Computed values

With DFT (LDA), we obtain for ZrIrCuAl in F-43m (remark: doubtful: it includes the strain energy of another functional's geometry) a formation energy per atom of -0.64 eV atom⁻¹.
Calculations on BiB2O4F in P32, #145 with SevenNet-l3i5+D3(BJ) (machine-learned potential) yield a formation energy per atom of -2.27 eV atom⁻¹.
With DFT (r2SCAN), we obtain for V2S3 in R-3c, #167 a formation energy per atom of -1.08 eV atom⁻¹.
With SevenNet-0+D3(BJ) (machine-learned potential), we obtain for Rb3Te2Se in P3, #143 (remark: doubtful: it relaxed to a cell whose proportions differ from the given one's by over 8%) a formation energy per atom of -0.91 eV atom⁻¹.
With hybrid DFT (HSE06), we obtain for PtNiZn3 in C2/c, #15 (remark: doubtful: it includes the strain energy of another functional's geometry) a formation energy per atom of -0.41 eV atom⁻¹.
With SOGGA, we obtain for IrRhCo10Ni2 in Pm (remark: doubtful: it includes the strain energy of another functional's geometry) a formation energy per atom of 0.08 eV atom⁻¹.
Calculations on Au2SnBi in P-6m2, #187 with DFT (r2SCAN) yield a formation energy per atom of -0.06 eV atom⁻¹.
Calculations on a two-dimensional crystal of AgGeSeS2 in C2/m, #12 (1 layer) with r2SCAN+D3(BJ) yield a formation energy per atom of -0.20 eV atom⁻¹.